First-principles data

scalar-relativistic LDA predicts that the isolated neutral Mg–Si diatomic system (lowest state found, impact parameter b = 0, vs. E<sub>cm</sub>) (remark: not checked against measurements) has a minimum interatomic separation R<sub>min</sub> in a collision at 1 eV of 1.863 Å, a minimum interatomic separation R<sub>min</sub> in a collision at 3 eV of 1.722 Å, a minimum interatomic separation R<sub>min</sub> in a collision at 10 eV of 1.453 Å, a minimum interatomic separation R<sub>min</sub> in a collision at 30 eV of 1.112 Å, a minimum interatomic separation R<sub>min</sub> in a collision at 100 eV of 0.804 Å and a minimum interatomic separation R<sub>min</sub> in a collision at 300 eV of 0.590 Å.
scalar-relativistic Hartree-Fock predicts that an isolated pair of neutral Sr and La atoms (lowest electronic state found, head-on collision, by centre-of-mass energy) (remark: not checked against measurements) has a minimum interatomic separation R<sub>min</sub> in a collision at 1 eV of 2.804 Å, a minimum interatomic separation R<sub>min</sub> in a collision at 3 eV of 2.407 Å, a minimum interatomic separation R<sub>min</sub> in a collision at 10 eV of 2.007 Å, a minimum interatomic separation R<sub>min</sub> in a collision at 30 eV of 1.656 Å, a minimum interatomic separation R<sub>min</sub> in a collision at 100 eV of 1.290 Å and a minimum interatomic separation R<sub>min</sub> in a collision at 300 eV of 0.981 Å.
scalar-relativistic LDA gives a neutral Pd atom interacting with a second neutral Pd atom in vacuum (lowest state found, impact parameter b = 0, vs. E<sub>cm</sub>) (remark: not checked against measurements) a minimum interatomic separation R<sub>min</sub> in a collision at 1000 eV of 0.697 Å and a minimum interatomic separation R<sub>min</sub> in a collision at 3000 eV of 0.501 Å.
scalar-relativistic ωB97M-V gives an isolated pair of neutral B and Lu atoms (lowest electronic state found, head-on collision, by centre-of-mass energy) (remark: not checked against measurements) a minimum interatomic separation R<sub>min</sub> in a collision at 1 eV of 1.691 Å, a minimum interatomic separation R<sub>min</sub> in a collision at 3 eV of 1.538 Å, a minimum interatomic separation R<sub>min</sub> in a collision at 10 eV of 1.283 Å, a minimum interatomic separation R<sub>min</sub> in a collision at 30 eV of 1.052 Å, a minimum interatomic separation R<sub>min</sub> in a collision at 100 eV of 0.817 Å and a minimum interatomic separation R<sub>min</sub> in a collision at 300 eV of 0.606 Å.
scalar-relativistic CCSD(T) predicts that the isolated neutral H–F diatomic system (lowest state found, impact parameter b = 0, vs. E<sub>cm</sub>) (remark: not checked against measurements) has a minimum interatomic separation R<sub>min</sub> in a collision at 1 eV of 0.608 Å, a minimum interatomic separation R<sub>min</sub> in a collision at 3 eV of 0.582 Å, a minimum interatomic separation R<sub>min</sub> in a collision at 10 eV of 0.519 Å, a minimum interatomic separation R<sub>min</sub> in a collision at 30 eV of 0.4233 Å, a minimum interatomic separation R<sub>min</sub> in a collision at 100 eV of 0.2944 Å and a minimum interatomic separation R<sub>min</sub> in a collision at 300 eV of 0.1784 Å.
scalar-relativistic ωB97M-V predicts that the isolated neutral B–Hf diatomic system (lowest state found, impact parameter b = 0, vs. E<sub>cm</sub>) (remark: not checked against measurements; lacks spin-orbit coupling, which matters here) has a minimum interatomic separation R<sub>min</sub> in a collision at 1 eV of 1.557 Å, a minimum interatomic separation R<sub>min</sub> in a collision at 3 eV of 1.454 Å, a minimum interatomic separation R<sub>min</sub> in a collision at 10 eV of 1.263 Å, a minimum interatomic separation R<sub>min</sub> in a collision at 30 eV of 1.049 Å, a minimum interatomic separation R<sub>min</sub> in a collision at 100 eV of 0.818 Å and a minimum interatomic separation R<sub>min</sub> in a collision at 300 eV of 0.609 Å.
scalar-relativistic PBE0 gives the isolated neutral C–Ga diatomic system (lowest state found, impact parameter b = 0, vs. E<sub>cm</sub>) (remark: not checked against measurements) a minimum interatomic separation R<sub>min</sub> in a collision at 1000 eV of 0.3596 Å and a minimum interatomic separation R<sub>min</sub> in a collision at 3000 eV of 0.2198 Å.
scalar-relativistic CCSD(T) gives the isolated neutral Pd–Hf diatomic system (lowest state found, impact parameter b = 0, vs. E<sub>cm</sub>) (remark: not checked against measurements; lacks spin-orbit coupling, which matters here; less sure, as one determinant describes the pair poorly) a minimum interatomic separation R<sub>min</sub> in a collision at 100 eV of 1.162 Å.
scalar-relativistic r2SCAN predicts that an isolated pair of neutral Be and Fe atoms (lowest electronic state found, head-on collision, by centre-of-mass energy) (remark: not checked against measurements) has a minimum interatomic separation R<sub>min</sub> in a collision at 1000 eV of 0.2884 Å and a minimum interatomic separation R<sub>min</sub> in a collision at 3000 eV of 0.1729 Å.
scalar-relativistic CCSD(T) gives the isolated neutral Cr–Pd diatomic system (lowest state found, impact parameter b = 0, vs. E<sub>cm</sub>) (remark: not checked against measurements) a minimum interatomic separation R<sub>min</sub> in a collision at 30 eV of 1.276 Å, a minimum interatomic separation R<sub>min</sub> in a collision at 100 eV of 1.029 Å, a minimum interatomic separation R<sub>min</sub> in a collision at 300 eV of 0.809 Å, a minimum interatomic separation R<sub>min</sub> in a collision at 1000 eV of 0.600 Å and a minimum interatomic separation R<sub>min</sub> in a collision at 3000 eV of 0.4187 Å.
scalar-relativistic CCSD(T) gives the isolated neutral Cu–Nb diatomic system (lowest state found, impact parameter b = 0, vs. E<sub>cm</sub>) (remark: not checked against measurements; less sure, as one determinant describes the pair poorly) a minimum interatomic separation R<sub>min</sub> in a collision at 30 eV of 1.284 Å and a minimum interatomic separation R<sub>min</sub> in a collision at 100 eV of 1.030 Å.
scalar-relativistic Hartree-Fock gives the isolated neutral O–Lu diatomic system (lowest state found, impact parameter b = 0, vs. E<sub>cm</sub>) (remark: not checked against measurements) a minimum interatomic separation R<sub>min</sub> in a collision at 1 eV of 1.420 Å, a minimum interatomic separation R<sub>min</sub> in a collision at 3 eV of 1.371 Å, a minimum interatomic separation R<sub>min</sub> in a collision at 10 eV of 1.250 Å, a minimum interatomic separation R<sub>min</sub> in a collision at 30 eV of 1.077 Å, a minimum interatomic separation R<sub>min</sub> in a collision at 100 eV of 0.862 Å and a minimum interatomic separation R<sub>min</sub> in a collision at 300 eV of 0.671 Å.
scalar-relativistic r2SCAN predicts that the isolated neutral K–W diatomic system (lowest state found, impact parameter b = 0, vs. E<sub>cm</sub>) (remark: not checked against measurements; lacks spin-orbit coupling, which matters here) has a minimum interatomic separation R<sub>min</sub> in a collision at 1 eV of 2.217 Å, a minimum interatomic separation R<sub>min</sub> in a collision at 3 eV of 1.973 Å, a minimum interatomic separation R<sub>min</sub> in a collision at 10 eV of 1.663 Å, a minimum interatomic separation R<sub>min</sub> in a collision at 30 eV of 1.380 Å and a minimum interatomic separation R<sub>min</sub> in a collision at 100 eV of 1.084 Å.
scalar-relativistic PBE0 predicts that an isolated pair of neutral Zn and Rh atoms (lowest electronic state found, head-on collision, by centre-of-mass energy) (remark: not checked against measurements) has a minimum interatomic separation R<sub>min</sub> in a collision at 1 eV of 1.882 Å, a minimum interatomic separation R<sub>min</sub> in a collision at 3 eV of 1.764 Å, a minimum interatomic separation R<sub>min</sub> in a collision at 10 eV of 1.562 Å, a minimum interatomic separation R<sub>min</sub> in a collision at 30 eV of 1.334 Å, a minimum interatomic separation R<sub>min</sub> in a collision at 100 eV of 1.070 Å and a minimum interatomic separation R<sub>min</sub> in a collision at 300 eV of 0.835 Å.
scalar-relativistic r2SCAN gives the isolated neutral Te–Bi diatomic system (lowest state found, impact parameter b = 0, vs. E<sub>cm</sub>) (remark: not checked against measurements; lacks spin-orbit coupling, which matters here) a minimum interatomic separation R<sub>min</sub> in a collision at 1 eV of 2.122 Å, a minimum interatomic separation R<sub>min</sub> in a collision at 3 eV of 2.037 Å, a minimum interatomic separation R<sub>min</sub> in a collision at 10 eV of 1.856 Å, a minimum interatomic separation R<sub>min</sub> in a collision at 30 eV of 1.617 Å and a minimum interatomic separation R<sub>min</sub> in a collision at 100 eV of 1.317 Å.
scalar-relativistic r2SCAN predicts that an isolated pair of neutral Zn and Re atoms (lowest electronic state found, head-on collision, by centre-of-mass energy) (remark: not checked against measurements) has a minimum interatomic separation R<sub>min</sub> in a collision at 300 eV of 0.874 Å, a minimum interatomic separation R<sub>min</sub> in a collision at 1000 eV of 0.657 Å and a minimum interatomic separation R<sub>min</sub> in a collision at 3000 eV of 0.4826 Å.
scalar-relativistic r2SCAN gives an isolated pair of neutral Kr and Sb atoms (lowest electronic state found, head-on collision, by centre-of-mass energy) (remark: not checked against measurements) a minimum interatomic separation R<sub>min</sub> in a collision at 1 eV of 2.755 Å, a minimum interatomic separation R<sub>min</sub> in a collision at 3 eV of 2.267 Å, a minimum interatomic separation R<sub>min</sub> in a collision at 10 eV of 1.861 Å, a minimum interatomic separation R<sub>min</sub> in a collision at 30 eV of 1.547 Å, a minimum interatomic separation R<sub>min</sub> in a collision at 100 eV of 1.212 Å and a minimum interatomic separation R<sub>min</sub> in a collision at 300 eV of 0.936 Å.
scalar-relativistic r2SCAN gives the isolated neutral Mo–Cs diatomic system (lowest state found, impact parameter b = 0, vs. E<sub>cm</sub>) (remark: not checked against measurements) a minimum interatomic separation R<sub>min</sub> in a collision at 1 eV of 2.437 Å, a minimum interatomic separation R<sub>min</sub> in a collision at 3 eV of 2.158 Å, a minimum interatomic separation R<sub>min</sub> in a collision at 10 eV of 1.841 Å, a minimum interatomic separation R<sub>min</sub> in a collision at 30 eV of 1.561 Å, a minimum interatomic separation R<sub>min</sub> in a collision at 100 eV of 1.256 Å and a minimum interatomic separation R<sub>min</sub> in a collision at 300 eV of 0.980 Å.
scalar-relativistic Hartree-Fock gives the isolated neutral Xe–Lu diatomic system (lowest state found, impact parameter b = 0, vs. E<sub>cm</sub>) (remark: not checked against measurements) a minimum interatomic separation R<sub>min</sub> in a collision at 1000 eV of 0.744 Å and a minimum interatomic separation R<sub>min</sub> in a collision at 3000 eV of 0.548 Å.
scalar-relativistic CCSD(T) predicts that the isolated neutral Y–Tl diatomic system (lowest state found, impact parameter b = 0, vs. E<sub>cm</sub>) (remark: not checked against measurements) has a minimum interatomic separation R<sub>min</sub> in a collision at 300 eV of 0.983 Å, a minimum interatomic separation R<sub>min</sub> in a collision at 1000 eV of 0.733 Å and a minimum interatomic separation R<sub>min</sub> in a collision at 3000 eV of 0.532 Å.
scalar-relativistic Hartree-Fock predicts that the isolated neutral Se–Nb diatomic system (lowest state found, impact parameter b = 0, vs. E<sub>cm</sub>) (remark: not checked against measurements) has a minimum interatomic separation R<sub>min</sub> in a collision at 1000 eV of 0.625 Å and a minimum interatomic separation R<sub>min</sub> in a collision at 3000 eV of 0.4484 Å.
scalar-relativistic Hartree-Fock gives an isolated pair of neutral V and Hf atoms (lowest electronic state found, head-on collision, by centre-of-mass energy) (remark: not checked against measurements) a minimum interatomic separation R<sub>min</sub> in a collision at 300 eV of 0.838 Å, a minimum interatomic separation R<sub>min</sub> in a collision at 1000 eV of 0.620 Å and a minimum interatomic separation R<sub>min</sub> in a collision at 3000 eV of 0.4452 Å.
scalar-relativistic LDA gives a neutral V atom interacting with a second neutral V atom in vacuum (lowest state found, impact parameter b = 0, vs. E<sub>cm</sub>) (remark: not checked against measurements) a minimum interatomic separation R<sub>min</sub> in a collision at 1000 eV of 0.4986 Å and a minimum interatomic separation R<sub>min</sub> in a collision at 3000 eV of 0.3339 Å.
scalar-relativistic LDA gives the isolated neutral Cl–Lu diatomic system (lowest state found, impact parameter b = 0, vs. E<sub>cm</sub>) (remark: not checked against measurements) a minimum interatomic separation R<sub>min</sub> in a collision at 1000 eV of 0.580 Å and a minimum interatomic separation R<sub>min</sub> in a collision at 3000 eV of 0.4117 Å.